- (101) surface of α-cristobalite SiO₂ at a coverage of 4.9 NH₂ nm⁻², reaction N-H* + SiH(NMe2)3 → N-SiH(NMe2)2* + HNMe2 (first ligand exchange), 1.63 nm² surface cell: r2SCAN+rVV10 (remark: the surface is metastable, as it has a lower form) highest occupied level of the slab (before the step, relative to vacuum) -5.93 eV, lowest unoccupied level of the slab (before the step, relative to vacuum) -0.50 eV, change in the cell's outward dipole (at the transition state, from the surface before the step) 0.26 e Å
- H-saturated Si(001)-(2×1) surface, reaction GeCl4(g) + H* → GeCl3* + HCl(g) (exchange with a surface group; the two bonds swap partners) at a surface Ge atom next to Si, 2.36 nm² surface cell: r2SCAN+rVV10 (remark: its k-points omit Γ, so the gap may be too wide) highest occupied level of the slab (before the step, relative to vacuum) -5.38 eV, lowest unoccupied level of the slab (before the step, relative to vacuum) -3.39 eV, highest occupied level of the slab (after the step, with any gaseous product gone, relative to vacuum) -5.71 eV, lowest unoccupied level of the slab (after the step, with any gaseous product gone, relative to vacuum) -3.73 eV